First-principles data

Q: What does r2SCAN meta-GGA give for tungsten bronze K2LaTa5O15?
A: The bulk modulus is 182 GPa.

Task: estimate the r2SCAN meta-GGA result for BaPd3O4 [#223].
Answer: bulk modulus 159 GPa

Task: estimate the r2SCAN meta-GGA result for ZrNbAl4 [#216].
Answer: energy of formation -0.48 eV/atom

Q: What does r2SCAN meta-GGA give for MnRhSn4 [#97]?
A: The energy of formation is -0.16 eV/atom.

Q: What does HSE06 hybrid DFT give for TlVO2(SO4)·3H2O [#4]?
A: The theoretical band gap is 4.07 eV.

Task: estimate the r2SCAN+U result for LuCr4Cm3O12 [Pm].
Answer: volume 11.3 Å³/atom

Q: What does r2SCAN meta-GGA give for Y3MnB7 [#63]?
A: The volume is 11.5 Å³/atom.

Task: estimate the r2SCAN meta-GGA result for BaMgCu [#139].
Answer: unscreened plasma energy of free electrons 3.83 eV, least unscreened plasma energy over polarisations 3.00 eV, lowest plasmon 8.46 eV, plasmonic quality −ε1/ε2 at 633 nm 1.2, sunlight absorbed by an opaque piece 32 % and daylight through a 10 nm film 43 %

Task: estimate the r2SCAN meta-GGA result for CsIn(SO4)2 [P-3].
Answer: energy of formation -1.77 eV/atom

Q: What does r2SCAN meta-GGA give for CuPd2Te2 [Ibam]?
A: The electrons per atom (filled shells, Cu 3d) is 9.7, the band centre from the Fermi level (filled shells, Cu 3d) is -3.23 eV, the electrons per atom (filled shells, Pd 4d) is 9.3, the band centre from the Fermi level (filled shells, Pd 4d) is -2.94 eV, the electrons per atom (filled shells, Te 5s) is 1.8 and the band centre from the Fermi level (filled shells, Te 5s) is -12.08 eV.

Q: What does r2SCAN meta-GGA give for LaCrB4 [#55]?
A: The log moment slope with log volume is 1.65 and the hydrostatic bulk modulus is 177 GPa.

Task: estimate the r2SCAN+rVV10 result for C10H8F3NO [#2].
Answer: gap slope with pressure -118 meV/GPa, theoretical gap slope with log volume 1.33 eV, theoretical least direct gap slope with log volume 1.33 eV and hydrostatic bulk modulus 11.2 GPa